DFT results

compound  space group  system  method  remark  result
vacuum-separated HfO2 (101) slab containing 5 cation planes and constructed from the tetragonal structure (space group P42/nmc)  -  indexed on a 3.6 × 3.6 × 5.2 Å cell, at -3% biaxial strain, bare  r²SCAN+rVV10  the same calculation in HSE06 missed its lab check; the k-mesh can miss a band edge  depth of the bulk valence band maximum below the average of the two surface vacuum levels 7.93 eV
YGaI  P-3m1  r2SCAN structure  HSE06 + Boltzmann transport with a constant mean free path  the same calculation in r2SCAN missed its lab check; without dispersion, so weakly bound layers or chains may lie too far apart; its Fermi surface is small, so slight doping could change this greatly; so anisotropic that a polycrystal's value can lie far from the mean  apparent Hall density at T = 295 K based on the magnitude of the average R_H 0.369 ×10²² cm⁻³; 295 K Hall mobility per nm of MFP 1.04 cm2/V·s
isolated neutral Sn–Cs atom pair  -  lowest electronic state found, positive if the Cs end is positive  scalar-relativistic r²SCAN  -  dipole moment at a separation of 2.4 Å 6.94 D; dipole moment at a separation of 2.6 Å 6.01 D; dipole moment at a separation of 2.8 Å 7.34 D; dipole moment at a separation of 3 Å 8.39 D
gas-phase reaction ZnCl(NMe2) → ZnHCl + MeN=CH2  -  -  transition-state theory on ωB97M-V//PBE0-D3(BJ)  not checked against measurements  lg(k∞/s⁻¹) at T = 200 °C -7.0; lg(k∞/s⁻¹) at T = 300 °C -3.3; lg(k∞/s⁻¹) at T = 400 °C -0.8
Pca2_1 HfO2:Sn with 6.25% Sn on the cation sublattice and 1.56% uncompensated O vacancies on the O sublattice  -  stress-free, one quasi-random Hf30Sn2O63 cell  r²SCAN+rVV10  -  mean Born dynamical charge of Sn 4.01 e; mean Born dynamical charge of Hf 5.21 e; mean Born dynamical charge of O -2.61 e
Rh_1 on Ir(111)  -  unreacted with the surface  PBEsol  the same calculation in r2SCAN+rVV10 missed its lab check  adatom binding energy E_b, free-atom reference (positive = bound) 5.27 eV
amorphous indium gallium oxide with an atomic In:Ga ratio of 1:2  -  O atom (bonded to 2 In and 1 Ga; 2.72 Å from the defect) at an O vacancy holding one H (charge +1; as H on metal; the missing O was bonded to 4 In; nearest metals In at 2.1 Å, In at 2.2 Å, In at 2.3 Å, Ga at 3.3 Å and In at 3.6 Å)  LAK on r²SCAN geometries  such values missed their lab check; a learned potential made the glass  C_Q (e²qQ/h) of ¹⁷O 5.58 MHz
polar Pca2₁ ZrO2 containing Y on 6.25% of cation sites together with compensating O-site vacancies on 1.56% of O sites  -  (001) film at -2% biaxial strain, one quasi-random Zr30Y2O63 cell, uniform polarization reversal through the tetragonal structure  HSE06 on r²SCAN+rVV10 geometries  not checked against measurements  activation barrier for ferroelectric switching 30.0 meV per formula unit
Cu(hfac)2 adsorbed on Al-terminated θ-CuAl2(001) precovered with 3.8 C2H5 per nm²  -  1.83 nm² cell, hfac: hexafluoroacetylacetonate  RPBE//rev-vdW-DF2  the same calculation in rev-vdW-DF2 missed its lab check on clean surfaces; the surface itself rearranges  E_ad (negative = bound) 0.81 eV
P42/nmc Hf0.25Zr0.75O2 containing 6.25% uncompensated V_O per O site  -  stress-free, one quasi-random Zr24Hf8O60 cell  LDA  not checked against measurements  orientationally averaged ε_∞ 6.87
La2Al3Ge4  Cmce  r2SCAN structure, axes a < c < b  r²SCAN  -  areal ballistic conductance for transport normal to the (111) plane 0.315 ×10¹⁵ S/m²
SiH4 adsorbed on amorphous Al2O3 with 7.2 F per nm²  -  coverage 0.90 per nm², intact  r²SCAN+rVV10  one small patch, and a learned potential made the glass; the surface is metastable, as it has a lower form  Bader charge on the adsorbate (net, positive for electron loss) 0.04 e; vacuum-level change caused by the adsorbate -0.49 eV
ferroelectric Pca2_1 Hf0.5Zr0.5O2(111) film sandwiched between Ru(0001) electrodes under short-circuit conditions  -  6 cation planes thick, ordered alloy, hcp Ru strained to fit the film, abrupt single-domain model, polarization counted from cubic fluorite, with W in place of all the outermost cations and 1 O added for each outermost cation at its top interface, at the top electrode  RPBE on r²SCAN+rVV10 geometries  the same calculation in r2SCAN+rVV10 missed its lab check; includes any change in the interface's bonding  Δφ_Bn on switching P from pointing toward the electrode to pointing away from it 0.32 eV
ZnO (zinc oxide)  No. 186  deformation-type intrinsic stacking fault (I2) on (0001), with 10×10²⁰ free holes per cm³  r²SCAN  not checked against measurements  planar fault energy 67.2 mJ/m²
periclase (magnesium oxide)  -  sodium substituting for magnesium adjacent to a magnesium-site vacancy, in its lowest form at each charge  DD-r²SCAN  not checked against measurements  transition level ε(0/+) measured from the VBM 1.39 eV; pressure coefficient of ε(+1/0) − E_V -6 meV/GPa; rate of change with pressure of E_C − E_T for the (+1/0) level 71 meV/GPa
Ru (ruthenium)  No. 194  substitutional selenium dopant  r²SCAN  -  Ω_rel (supercell size: 216 sites) 2.8 Å3; shortest defect–Ru distance 2.68 Å; net atomic charge of the Se defect atom from Bader analysis -0.34 e
In-Ga-Zn oxide (amorphous, 3:1:2 metal atomic ratio)  -  O atom (bonded to 3 In; 3.08 Å from the defect) at an O vacancy holding two H (charge +2; as one H on metal and a hydroxyl; the missing O was bonded to 2 In and 1 Ga; nearest metals In at 2.1 Å, In at 2.4 Å, Ga at 2.4 Å, Ga at 3.2 Å and Zn at 3.5 Å)  HSE06 on r²SCAN geometries  such values missed their lab check; a learned potential made the glass  C_Q (e²qQ/h) of ¹⁷O 6.37 MHz
H_O (one H on an O site) in amorphous In-Ga-Zn oxide with In:Ga:Zn = 1:2:1  -  mean over sites, Fermi level at the conduction band minimum, against ½O2 and ½H2  DD-PBE0  a learned potential made the glass; not checked against measurements  E_form, charge state +1 3.73 eV
amorphous indium gallium oxide with an atomic In:Ga ratio of 1:1  -  Ga atom (bonded to 5 O; 3.61 Å from the defect) at an O vacancy holding two H (charge 0; as two H on metals; the missing O was bonded to 1 In and 2 Ga; nearest metals Ga at 1.8 Å, In at 2.1 Å, Ga at 2.9 Å, Ga at 3.0 Å and Ga at 3.3 Å)  r²SCAN  such values missed their lab check; a learned potential made the glass; includes a lasting rearrangement of the glass  C_Q (e²qQ/h) of ⁷¹Ga -9.9 MHz; η_Q 0.35
polar Pca2₁ HfO2 containing Sc on 6.25% of cation sites together with compensating O-site vacancies on 1.56% of O sites  -  (001) film at -3% biaxial strain, one quasi-random Hf30Sc2O63 cell, uniform polarization reversal with oxygen crossing the cation planes, through Pbcm  PBEsol  not checked against measurements  activation barrier for ferroelectric switching 121.6 meV per formula unit; energy of the switched state relative to the initial state, with the dopant sites unchanged 1.6 meV per formula unit; spontaneous polarisation along c, taken as half the switched charge 66.2 μC/cm²
low-density amorphous structure of InGaZnO4 at 5.53 grams per cubic centimetre  -  O atom (neighbours Ga at 1.87 Å (which has 4 O), Ga at 1.91 Å (3 O), In at 2.12 Å (5 O); 3.0 Å from the defect) at an O vacancy (charge 0; the missing O was bonded to 1 In, 1 Ga and 1 Zn; nearest metals Ga at 1.5 Å, Zn at 1.7 Å, In at 2.1 Å, Ga at 2.8 Å and Ga at 3.3 Å), 1 eV broadening, energy scale calibrated to ZnO's measured peak  r²SCAN with half a core hole  such values missed their lab check; a learned potential made the glass  rising-edge energy at 0.25 Mb in the O K-edge absorption spectrum 532.33 eV; O K-edge XAS intensity-weighted average energy (IWAE, 528–548 eV) 538.63 eV; O K-edge XAS peak position (1st of 3 peaks) 536.5 eV; position of the 2nd of 3 oxygen K-edge absorption peaks 541.1 eV; O K-edge XAS peak energy E_peak (3rd of 3) 545.6 eV
SiH2_ads → SiH_ads + H_ads step on the Ru/Si-terminated surface of CsCl-type RuSi(110)  -  -  harmonic transition-state theory on RPBE//rev-vdW-DF2  -  base-10 logarithm of the forward reaction rate constant in s⁻¹ at 200 °C 8.0; base-10 logarithm of the forward reaction rate constant in s⁻¹ at 300 °C 8.9; base-10 logarithm of the forward reaction rate constant in s⁻¹ at 400 °C 9.6; base-10 logarithm of the per-site reverse rate constant in s⁻¹ at 300 °C and unit coverages 10.2
heterobilayer with MoS2 on top of polar CuGaP2Se6  -  2×2 on 1×1 cells, the polar layer strained to fit, as the polar layer's dipole switches from away from MoS2 to toward it  r²SCAN+rVV10  not checked against measurements  energy change ΔE -1.51 meV/Å^2; change in the electrostatic potential jump across the slab (upper minus lower vacuum) 0.678 V; shift in VB offset, MoS2 VB top minus polar-layer VB top -0.291 eV; CBO change (MoS2 minus polar layer) -0.332 eV; change in the mean on-site electrostatic potential of MoS2 referenced to that of the polar layer 0.306 V
AlHF adsorbed on the Al/Ir termination of IrAl(110)  -  -  r²SCAN+rVV10//rev-vdW-DF2  the same calculation in rev-vdW-DF2 missed its lab check; a bond is so stretched that an adsorbate may be little more than its pieces  E_form (ref. Al(s), HF(g)) -3.96 eV
decomposition of adsorbed Al(N(CH3)2)2(Me-amd) to adsorbed Al(N(CH3)2)2 and adsorbed Me-amd on the Al/Sc-terminated (111) surface of Al3Sc  -  Me-amd: N,N'-dimethylacetamidinate  harmonic transition-state theory on optB88-vdW//rev-vdW-DF2  the same calculation in rev-vdW-DF2 missed its lab check on barriers  base-10 logarithm of the forward reaction rate constant in s⁻¹ at 200 °C 8.9; base-10 logarithm of the forward reaction rate constant in s⁻¹ at 300 °C 9.5; base-10 logarithm of the forward reaction rate constant in s⁻¹ at 400 °C 9.9; base-10 logarithm of the per-site reverse rate constant in s⁻¹ at 300 °C and unit coverages 6.4; log10 of the probability of reaction per surface impingement from the gas at 300 °C 0.0
gas-phase reaction [BH2(NH2)]2 → 2 BH2(NH2)  -  -  CCSD(T)//PBE0-D3(BJ)  not checked against measurements  ΔH_diss(298 K) 66.3 kJ mol⁻¹
bond scission step MoNBr3* → MoBr3* + N* on the Mo/N-terminated (001) facet of β-Mo2N  -  -  RPBE//rev-vdW-DF2  the barrier may be far too high, as the path may not begin at the reactant's lowest pose; a reactant or product has no intact minimum  E_a from the adsorbed reactant 1.81 eV
bare tungsten(110)  -  reaction [C4H3N]H* + Hf(NMe2)4 → [C4H3N]Hf(NMe2)3* + HNMe2 (Hf(NMe2)4 = tetrakis(dimethylamido)hafnium) at a full inhibitor layer of pyrrole (bound by pyrrole → C4H4N* + ½ H2; 4.7 per nm²), less one molecule per cell,, 1.48 nm² cell  r²SCAN+rVV10  -  d_short(H-N) of the reacting pairs at the TS 1.30 Å; transition-state H-N distance of the reacting pairs, longer of the two 1.30 Å; d_short(Hf-N) of the reacting pairs at the TS 2.18 Å; transition-state Hf-N distance of the reacting pairs, longer of the two 3.89 Å
the gas-phase dissociative ionization e⁻ + RuCl2Br2 → RuClBr2 + Cl⁺ + 2 e⁻  -  -  CCSD(T)//ωB97X-D3(BJ)  not checked against measurements; some of this molecule's thresholds have a large triples correction  thermodynamic energy threshold E_thr at 0 K 15.35 eV
PdSi (palladium monosilicide)  No. 62  off-center N_Si  RPBE  not checked against measurements  E_f − E_f,min for N sites, Pd-rich limit bounded by zero native defect formation energy 0.29 eV; E_f − E_f,min for N sites, Si-rich limit bounded by zero native defect formation energy 2.98 eV; ΔE_f relative to the most stable N site (midpoint chemical potentials) 1.63 eV
amorphous In-Ga-Zn oxide (In:Ga:Zn = 1:1:2)  -  Zn atom (neighbours O at 2.01, 2.03 and 2.07 Å; H at 1.65 Å; nearest metal Zn at 2.63 Å; 1.65 Å from the defect) at an O vacancy holding one H (charge -1; as H on metal; the missing O was bonded to 1 In and 2 Zn; nearest metals Zn at 1.9 Å, Zn at 2.3 Å, Zn at 2.9 Å, In at 2.9 Å and Zn at 3.3 Å)  r²SCAN ΔSCF  not checked against measurements; a learned potential made the glass; it may ionize in a larger cell; metals trap two of the electrons, and in HSE06 such forms are almost never as stable as charge +1; includes a lasting rearrangement of the glass; without the cell's charged background, about 0.2 eV higher per unit of positive charge  core-electron binding energy shift ΔCEBE of Zn 2p from the Zn mean in the defect-free film 0.49 eV
dissociation of adsorbed SiH2OC(CH3)(CHC(CH3)(O)) into acac* and SiH2* on Mo(110)  -  acac: acetylacetonate  rev-vdW-DF2  not checked against measurements  ΔE_r (each adsorbed species calculated separately) -0.62 eV